Computed values

When cubic strontium chloride is calculated with HSEsol, the computed minimum direct energy gap is 6.68 eV. Measurements on it find a band gap of 7.5 eV.